Calculated properties

Q: What does r2SCAN+SOC give for the (010) face of Y6PdCu5 (Cmmm, orthorhombic) (slab thickness = 14.6 Å)?
A: The average DOS within approximately ±0.2 eV of the Fermi level is 0.723 states/eV per atom.

Q: What does PBEsol give for the (100) face of BaCuSi (P4/nmm, tetragonal) (slab thickness = 6.2 Å)?
A: The average DOS within approximately ±0.2 eV of the Fermi level is 0.604 states/eV per atom.

Q: What does SG4 give for UBC (Cmcm, orthorhombic)?
A: The average DOS within approximately ±0.2 eV of the Fermi level is 1.164 states/eV per atom.

Task: estimate the r2SCAN+D3(BJ) result for a free-standing 2D crystal of TaWS4 (Pmmn, orthorhombic) (1 layer thick).
Answer: average DOS within approximately ±0.2 eV of the Fermi level 0.357 states/eV per atom

Task: estimate the r2SCAN+SOC result for HfZrC (P3m1, trigonal).
Answer: average DOS within approximately ±0.2 eV of the Fermi level 0.618 states/eV per atom and average Fermi velocity 3.348 10⁵ m/s

Task: estimate the r2SCAN+D4+SOC result for the (100) face of LaAuZn2In (I-4m2, tetragonal) (slab thickness = 4.4 Å) (remark: doubtful).
Answer: average DOS within approximately ±0.2 eV of the Fermi level 0.641 states/eV per atom

Q: What does HSE06 give for HfCuSiAs (P4/nmm, tetragonal)?
A: The average DOS within approximately ±0.2 eV of the Fermi level is 0.130 states/eV per atom.

Task: estimate the PBEsol result for the (10-10) face of MgCeCu2 (P63/mmc, hexagonal) (slab thickness = 3.9 Å).
Answer: average DOS within approximately ±0.2 eV of the Fermi level 6.864 states/eV per atom

Q: What does HSE06 give for YRhBi2 (P4/nmm)?
A: The average DOS within approximately ±0.2 eV of the Fermi level is 0.511 states/eV per atom.

Q: What does PBEsol give for the (10-10) face of MgLaPd (P-62m, hexagonal) (slab thickness = 13.2 Å)?
A: The average DOS within approximately ±0.2 eV of the Fermi level is 0.845 states/eV per atom.

Task: estimate the HSE06 result for the (001) surface of TaV2Si6 (C222) (6.4 Å film).
Answer: average DOS within approximately ±0.2 eV of the Fermi level 0.516 states/eV per atom

Task: estimate the r2SCAN+SOC result for SrAu2Ga (P63/mmc, hexagonal).
Answer: average DOS within approximately ±0.2 eV of the Fermi level 0.428 states/eV per atom

Task: estimate the r2SCAN result for Au3Sn2Ge2 (C2/m, monoclinic).
Answer: average DOS within approximately ±0.2 eV of the Fermi level 0.317 states/eV per atom

Task: estimate the r2SCAN result for the (11-20) face of PdSnSe2 (R-3m, rhombohedral) (slab thickness = 5.9 Å).
Answer: average DOS within approximately ±0.2 eV of the Fermi level 0.593 states/eV per atom

Q: What does r2SCAN give for the (010) face of Y2PdAuAl4 (Amm2, orthorhombic) (slab thickness = 6.5 Å)?
A: The average DOS within approximately ±0.2 eV of the Fermi level is 0.655 states/eV per atom.

Task: estimate the LDA result for the (100) face of YCuBC (P4/nmm, tetragonal) (slab thickness = 5.3 Å).
Answer: average DOS within approximately ±0.2 eV of the Fermi level 0.277 states/eV per atom

Q: What does PBEsol give for Au2Ag3Cu2 (Cmmm)?
A: The average DOS within approximately ±0.2 eV of the Fermi level is 0.290 states/eV per atom, the VRH shear modulus G is 40.67 GPa, the E_VRH is 111.4 GPa, the Hill-averaged Poisson ratio is 0.369, the longitudinal wave speed cL in a polycrystal is 3.874 km/s and the vt (polycrystal) is 1.762 km/s.

Q: What does HSE06 give for the (110) surface of BaCa2Mg (P4/mmm) (5.5 Å film)?
A: The average DOS within approximately ±0.2 eV of the Fermi level is 1.129 states/eV per atom.

Task: estimate the vdW-DF3-opt1 result for a film, in (100) orientation, of MgRh2Zn2 (approximately 14 Å thick, indexed in the unit cell of the ordered structure).
Answer: average DOS within approximately ±0.2 eV of the Fermi level 0.457 states/eV per atom

Task: estimate the PBEsol result for the (110) face of Ba3Zn2Ge4 (C2/m, monoclinic) (slab thickness = 8.2 Å).
Answer: average DOS within approximately ±0.2 eV of the Fermi level 0.586 states/eV per atom

Q: What does PBEsol give for the (110) face of TaCoCuAl (P4mm, tetragonal) (slab thickness = 9.9 Å)?
A: The average DOS within approximately ±0.2 eV of the Fermi level is 0.653 states/eV per atom.

Q: What does PBEsol+SOC give for the (100) face of HfTiCu (P4/nmm, tetragonal) (slab thickness = 7.6 Å)?
A: The average DOS within approximately ±0.2 eV of the Fermi level is 1.167 states/eV per atom.

Q: What does r2SCAN give for the (100) face of Ru4Ir4Ni (I4/mmm, tetragonal) (slab thickness = 8.0 Å)?
A: The average DOS within approximately ±0.2 eV of the Fermi level is 1.258 states/eV per atom.

Q: What does optB88-vdW give for the (100) face of TaNb2Si2 (P4/mbm, tetragonal) (slab thickness = 6.7 Å)?
A: The average DOS within approximately ±0.2 eV of the Fermi level is 1.006 states/eV per atom.

Task: estimate the r2SCAN+rVV10 result for the (001) face of Mg8AuAl2 (Immm, orthorhombic) (slab thickness = 21.4 Å).
Answer: average DOS within approximately ±0.2 eV of the Fermi level 0.362 states/eV per atom

Q: What does HSE06 give for the (110) face of NbW2Mo4 (Fmmm, orthorhombic) (slab thickness = 6.4 Å)?
A: The average DOS within approximately ±0.2 eV of the Fermi level is 0.644 states/eV per atom.

Q: What does HSE06 give for a (100) film of CaRuP (about 12 Å thick (on the ordered crystal's own axes), with Mg for the outermost Ca)?
A: The average DOS within approximately ±0.2 eV of the Fermi level is 0.488 states/eV per atom.

Task: estimate the HSE06 result for the (110) face of Fe4PtPd2Ni3 (P4mm, tetragonal) (slab thickness = 3.7 Å).
Answer: average DOS within approximately ±0.2 eV of the Fermi level 0.253 states/eV per atom, electron spin polarization in an energy window around EF -23.32 % and maximum spin magnetic moment on a single atom 3.473 μB

Q: What does r2SCAN give for the (101) surface of PtTe (P42/mmc) (6.8 Å film)?
A: The average DOS within approximately ±0.2 eV of the Fermi level is 0.541 states/eV per atom.

Q: What does HSE06 give for the (110) surface of Sc3AuIn2 (P4/mmm) (9.4 Å film) (remark: doubtful)?
A: The average DOS within approximately ±0.2 eV of the Fermi level is 0.613 states/eV per atom.

Task: estimate the HSE06 result for a (101) film of Mg3Zr4 (about 9 Å thick ({771} on the underlying cubic axes), with Cd for the outermost Mg).
Answer: average DOS within approximately ±0.2 eV of the Fermi level 0.753 states/eV per atom

Task: estimate the r2SCAN+SOC result for the (110) face of Ti5Rh4Pt (P4/mmm, tetragonal) (slab thickness = 6.1 Å).
Answer: average DOS within approximately ±0.2 eV of the Fermi level 0.872 states/eV per atom